Rb4HIBr2 [P2/m] / r2SCAN+rVV10 / V/N: 40.3 A^3/atom
Ga1 In1 O4 Zn1 [R3m], (11-20) in-plane biaxial strain of -1% / DFT-r2SCAN / V/N: 11.6 A^3/atom
Sc2InAlGa2N6 [Pm] / DFT-HSE06 / V/N: 10.3 A^3/atom
Ge1 Pd1 S4 [P2/m], external pressure of 4 GPa / DFT (LDA) / V/N: 17.0 A^3/atom